We ran LAK on r²SCAN geometries on a Zn atom (neighbours O at 1.95, 1.98 and 2.08 Å; nearest metal Zn at 2.77 Å; 1.77 Å from the defect) with the most spin in its sphere at an O vacancy (charge +1; the missing O was bonded to 1 In, 1 Ga and 2 Zn; nearest metals Zn at 1.8 Å, Zn at 1.8 Å, In at 2.6 Å, Ga at 2.9 Å and Zn at 3.5 Å) in amorphous In-Ga-Zn-O (In:Ga:Zn = 5:1:6) (remark: a learned potential made the glass; it may ionize in a larger cell; this form is never the stable one in HSE06) and found that its s-orbital spin population in the atom's PAW sphere is 0.059 electrons, its p-projected spin density integrated over the atomic PAW sphere is 0.052 electrons and its d spin density integrated over the atom's PAW sphere is 0.005 electrons.

We ran ωB97X-D3(BJ) on gaseous PO2 (name: phosphorus dioxide) and found that its zero-point vibrational energy (ZPVE) is 0.180 eV.

We ran RPBE//r²SCAN+rVV10 on the reaction O-H* + O-SiH2I* → (O)2SiH2* + HI (later ligand exchange; following O-H* + SiH2I2 → O-SiH2I* + HI; the grafted Si is bonded to one O of the surface) on hydroxylated α-Al2O3(0001) with 15.3 bridging OH/nm² (periodic surface cell, 1.37 nm²) (remark: not checked against measurements) and found that its overall reaction energy to separated products, best site found is 0.17 eV.

We ran LAK on r²SCAN geometries on an In atom (with a share of the trapped electrons; neighbours O at 2.06, 2.06, 2.12 and 2.23 Å; nearest metal Zn at 2.82 Å; 1.92 Å from the defect) at an O vacancy (charge 0; the missing O was bonded to 1 In and 3 Zn; nearest metals Zn at 1.5 Å, Zn at 1.7 Å, In at 1.9 Å, Zn at 2.5 Å and Zn at 3.6 Å) in amorphous In-Ga-Zn-O (In:Ga:Zn = 1:1:4) (remark: such values missed their lab check, which had only other elements; a learned potential made the glass) and found that its ¹¹⁵In C_Q is -199 MHz and its electric-field-gradient (EFG) asymmetry η is 0.48.

When the reaction NbCl5(OH2)⁺(g) → NbCl5(g) + H2O⁺(g) is calculated with ωB97M-V//ωB97X-D3(BJ) (remark: not checked against measurements), the E_diss at 0 K is 3.39 eV.

We ran DFT (r2SCAN) on an O atom (neighbours Ga at 1.87 Å (which has 4 O), Ga at 1.97 Å (5 O), Ga at 2.01 Å (5 O); 3.34 Å from the defect) at an O vacancy (charge +1; the missing O was bonded to 1 In, 1 Ga and 2 Zn; nearest metals Zn at 1.8 Å, Zn at 1.9 Å, Ga at 2.3 Å, In at 2.5 Å and Zn at 2.8 Å) in amorphous In-Ga-Zn-O (In:Ga:Zn = 1:3:6) (remark: not checked against measurements; a learned potential made the glass; this form is never the stable one in HSE06) and found that its Fermi contact coupling A_iso of ¹⁷O is -43.3 MHz, its ¹⁷O hyperfine tensor eigenvalue closest to zero is -36.0 MHz, its intermediate-magnitude ¹⁷O A-tensor principal component is -36.1 MHz and its oxygen-17 principal hyperfine parameter A of largest magnitude is -57.8 MHz.

We ran HISS on O at an interstitial site in amorphous In-Zn oxide (In:Zn = 1:2 at. ratio) (at a site where it rests at charge 0 as a peroxide ion, with O bonded to Zn at 1.99 Å, In at 2.13 Å, Zn at 2.45 Å, and O bonded to Zn at 2.08 Å, In at 2.30 Å, In at 2.31 Å, Fermi level at the conduction band minimum, against ½O2) (remark: a learned potential made the glass; not checked against measurements, and a related check on crystals missed; one site in one model; includes a lasting rearrangement of the glass) and found that its defect formation energy E^f[X^q] for q = -2 is -1.84 eV.

When In substituting for one Co atom at a depth of 4.3 Å in Co/Si-terminated CoSi(100) is calculated with BEEF-vdW on rescaled rev-vdW-DF2 geometries (remark: the same calculation in rev-vdW-DF2 missed its lab check on pure metals; the clean slab may be magnetic), the In_Co defect formation energy with chemical potentials from gas-phase InH3 minus 3/2 H2 for In and the ferromagnetic elemental solid for Co is 2.38 eV.

When Li(i) in zinc-blende indium monophosphide (F-43m) (q = +1, defect density 1×10²⁰ cm⁻³, without phonon-carrier scattering) is calculated with PBEsol (partly with r²SCAN force constants) + T-matrix and Boltzmann transport (remark: the same calculation in r2SCAN missed its lab check on dopants that give free carriers; the defect's scattering is probably a little low), the κL at 200 K is 53.1 W/(m K), the κL at 400 K is 25.2 W/(m K) and the κL at 600 K is 15.4 W/(m K).

When In(B) in c-boron nitride is calculated with hybrid DFT (HSE06) (remark: this charge state isn't settled), the d_min(In–N), q = 0 is 1.90 Å and the In displacement from the ideal lattice site, charge state 0 is 0.01 Å.

We ran DFT (r2SCAN) on an In atom (bonded to 6 O; 3.43 Å from the defect) at an O vacancy (charge +2; the missing O was bonded to 3 In; nearest metals In at 2.2 Å, In at 2.2 Å, In at 2.7 Å, In at 3.4 Å and In at 3.6 Å) in amorphous In-Ga-Zn-O (In:Ga:Zn = 3:1:1) (remark: such values missed their lab check, which had only other elements; a learned potential made the glass; includes a lasting rearrangement of the glass) and found that its ¹¹⁵In C_Q is 167 MHz and its electric-field-gradient (EFG) asymmetry η is 0.81.

We ran rev-vdW-DF2 on the reaction Me-amd* + NH3* → HMe-amd* + NH2* on Ru(10-11) (HMe-amd: N,N'-dimethylacetamidine, Me-amd: N,N'-dimethylacetamidinate) (remark: not checked against measurements) and found that its surface reaction energy ΔE, each adsorbate in its own cell is 0.02 eV.

When a Mo atom (in a molecule with no bond to the surface; bonded to 6 C) of intact adsorbed Mo(CO)6 on SiO2 (amorphous, 4.1 surface OH per nm²) (adsorbed at an areal density of 0.69/nm²) is calculated with HSE06 ΔSCF on r²SCAN+rVV10 geometries (remark: not checked against measurements; one small patch, and a learned potential made the glass; the surface is metastable, as it has a lower form; less sure for a transition metal in a compound), the core-level Mo 3d5/2 binding-energy shift (relative to Mo bonded to 6 C in gaseous hexacarbonylmolybdenum) is -0.51 eV.

We ran r²SCAN ΔSCF on r²SCAN+rVV10 geometries on a C atom (in CH3; bonded to 3 H, and to Ir of the surface; one of 2 alike) of reacted GaMe3 (split into CH3Ga (on Ir) and 2 × CH3 (on Ir)) on Ir(111) with a quarter monolayer of O adsorbed at fcc hollows in a (2×2) pattern (adsorbed at an areal density of 0.98/nm²) (remark: not checked against measurements; other products may be lower) and found that its shift in carbon 1s binding energy from that of carbon bonded to 3 H and Ga in trimethylgallium vapour, on adding the work function of the surface without the adsorbate is -1.24 eV, its initial-state part of the C 1s shift (relative to C bonded to 3 H and Ga in gaseous GaMe3, after adding the adsorbate-free surface's work function) is 1.57 eV and its final-state (screening) part of the C 1s shift (relative to C bonded to 3 H and Ga in gaseous GaMe3, after adding the adsorbate-free surface's work function) is -2.81 eV.

When an O atom (bonded to 2 Ga and 1 Zn at 1.85 to 2.02 Å) in amorphous gallium zinc oxide with an atomic Ga:Zn ratio of 5:1 (no defects, quench #1) is calculated with DFT (r2SCAN) (remark: such values missed their lab check; a learned potential made the glass), the nuclear quadrupole coupling constant C_Q of ¹⁷O is 5.97 MHz and the electric-field-gradient (EFG) asymmetry η is 0.61.

We ran HSE06 on r²SCAN geometries on an O atom (bonded to 2 Ga and 1 Zn at 1.84 to 1.98 Å) in amorphous In-Ga-Zn-O (In:Ga:Zn = 1:2:1) (no defects, quench #2) (remark: such values missed their lab check; a learned potential made the glass) and found that its nuclear quadrupole coupling constant C_Q of ¹⁷O is 5.44 MHz.

We ran r²SCAN-D4//ωB97X-D3(BJ) on dissociative ionization of gaseous PHCl2 into PCl2 + H⁺ + 2 e⁻ by electron impact (remark: not checked against measurements) and found that its thermodynamic threshold energy at 0 K is 16.49 eV.

When Al(CH3CH(CH3)O)Cl2 adsorbed on Al-terminated Al3Ti(110) is calculated with rev-vdW-DF2, the d_C–O of the adsorbed species is 1.47 Å and the max. Al-Cl bond length (adsorbate) is 2.37 Å.

When the aqueous reaction with reactants H2O2 and GeH(GeH3)2(SiH3) and products H2O and GeH(GeH3)2(OSiH3) (1 mol dm⁻³ in pure water, undissociated forms, no explicit solvent) is calculated with DLPNO-CCSD(T)/CBS//B3LYP-D4 plus ωB97M-V/SMD solvation (remark: checked against only a few measurements), the ΔG_rxn at 25 °C is -420.2 kJ/mol.

When Au self-diffusion in bulk fcc Au is calculated with DFT (PBEsol) (remark: the same calculation in r2SCAN missed its lab check), the migration barrier of the Au vacancy is 0.67 eV and the migration barrier of the Au self-interstitial is 0.03 eV.

We ran CCSD(T)//PBE0-D3(BJ) on the gas-phase reaction TiCl3(OtBu) → TiCl3(OH) + Me2C=CH2 (remark: not checked against measurements) and found that its ΔH_rxn at 298 K is 101.6 kJ/mol.

When a Ga atom (neighbours O at 1.81, 1.84 and 1.84 Å; H at 1.65 Å; nearest metal Zn at 3.12 Å; 1.65 Å from the defect) at an O vacancy holding one H (charge -1; as H on metal; the missing O was bonded to 1 In, 1 Ga and 1 Zn; nearest metals Ga at 1.8 Å, Zn at 2.0 Å, In at 2.5 Å, Zn at 3.0 Å and Zn at 3.3 Å) in amorphous In-Ga-Zn-O (In:Ga:Zn = 2:1:2) is calculated with HSE06 ΔSCF on r²SCAN geometries (remark: not checked against measurements; a learned potential made the glass; it may ionize in a larger cell; metals trap two of the electrons, and in HSE06 such forms are almost never as stable as charge +1; includes a lasting rearrangement of the glass; without the cell's charged background, about 0.2 eV higher per unit of positive charge), the core-electron binding energy shift ΔCEBE of Ga 2p from the Ga mean in the defect-free film is 0.10 eV.

When Mg-substituted wurtzite AlN, 18.8% on cation sites, with 6.25% of N sites vacant to compensate (zero pressure, one Al39Mg9N45 SQS, single-domain state) is calculated with r²SCAN+rVV10 (remark: not checked against measurements), the elastic stiffness constant C11 is 311 GPa, the elastic stiffness constant C12 is 123 GPa, the elastic stiffness constant C13 is 102 GPa, the elastic stiffness constant C33 is 243 GPa and the elastic stiffness constant C44 is 95 GPa.

We ran PBEsol on HSE06 geometries on C(i) in 4H-carborundum (4H phase, 0 charge state, spin-1 state, near-Cs symmetry) (remark: such values missed their lab check; not corrected for spin contamination; values under 150 MHz may be the supercell's) and found that its spin-spin dipolar zero-field splitting parameter D is 2235 MHz and its magnitude of the transverse zero-field splitting from dipolar spin-spin coupling alone is 55 MHz.

We ran scalar-relativistic r²SCAN on an isolated Se⁰–Nb⁰ atom pair (μ < 0 if Nb is δ−, lowest-energy electronic solution found) and found that its μ(R = 0.7 Å) is -1.26 D, its μ(R = 0.8 Å) is -1.46 D, its μ(R = 0.9 Å) is -1.57 D, its μ(R = 1 Å) is -1.27 D, its μ(R = 1.1 Å) is -0.43 D and its μ(R = 1.2 Å) is -2.19 D.

When gaseous PMe2(NEt2) (name: (diethylamino)dimethylphosphine) is calculated with r²SCAN-D4//ωB97X-D3(BJ) (remark: not checked against measurements), the IP_vert is 7.64 eV and the first adiabatic ionization energy is 6.72 eV.

We ran r²SCAN ΔSCF on r²SCAN+rVV10 geometries on a Cl atom (in Cl2HSi; bonded to Si, and to Ti of the surface; one of 2 alike) of reacted SiHCl3 (split into Cl2HSi (on Si and Ti) and Cl (on Ti)) on bare C54-TiSi2(001) (coverage 0.64 per nm²) (remark: its lab check passed, but had no case like this; the thin slab distorts; the surface is metastable, as it has a lower form; other products may be lower) and found that its Cl 2p3/2 core-level binding energy (CLBE, Fermi-level reference, aligned to one measured peak) is 200.24 eV.

When gaseous ZrEt⁻ (anion of: ethylzirconium) is calculated with ωB97M-V//ωB97X-D3(BJ), the ground state multiplicity M is 3.

We ran optB88-vdW//r²SCAN+rVV10 on RuO4 adsorbed on a full inhibitor layer of hexafluoroacetylacetone (enol) (bound by Hhfac + NH2* → C5HO2F6* + NH3; 1.7 per nm²), less one molecule per cell, on a-Si3N4 with an areal density of 4.3 per nm² for NH2 and 4.3 per nm² for NH (simulation cell cross-section 1.16 nm²) (remark: not checked against measurements; one patch of a glass that a learned potential made; the slab has a lower form) and found that its energy of molecular adsorption, with negative values meaning bound is -0.86 eV.

We ran ωB97M(2)//PBE0-D3(BJ) on the gas-phase reaction ZrCp(OiPr)3 → ZrCpH(OiPr)2 + Me2CO (remark: not checked against measurements) and found that its ΔH_rxn at 298 K is 205.8 kJ/mol.

We ran LAK + Landauer transport on sulfur at the Σ13 (510) symmetric tilt boundary about the [001] axis in fcc copper (on Cu sites, solute coverage 3.07 atoms/nm²) (remark: the same calculation in r2SCAN missed its lab check on pure metals' clean boundaries; may not be converged) and found that its change in specific resistance relative to the clean grain boundary is 0.361 fΩ m², its area-normalized resistance is 0.477 fΩ m², its mean electron reflection probability is 34.9 % and its Landauer conductance divided by cross-sectional area is 0.7331 ×10¹⁵ S/m².

When a 5-layer stack of InSe in AbbA BccB CaaC AbbA BccB stacking (stacking order: bottom → top, anions: uppercase) is calculated with r²SCAN+rVV10 (remark: not checked against measurements), the VBM energy at 0.07 of the way from Γ to K, with the vacuum level above the slab set to zero is -5.672 eV, the fraction of the VBM state localized on layer 1 from the bottom is 10 %, the fraction of the VBM state localized on layer 2 from the bottom is 25 %, the fraction of the VBM state localized on layer 3 from the bottom is 31 %, the fraction of the VBM state localized on layer 4 from the bottom is 24 % and the fraction of the VBM state localized on layer 5 from the bottom is 10 %.